With r2SCAN, we obtain for Ir at an Ru site in a-Ru72B28 (arithmetic mean over sites) (remark: a learned potential made the glass) an electrons lost by Ir according to Bader charge analysis of -0.43 e, an Ir Bader volume of 15.4 Å3, a μ(Ir) of 0.0 Bohr magnetons and a distance between Ir and the closest atom of 2.16 Å.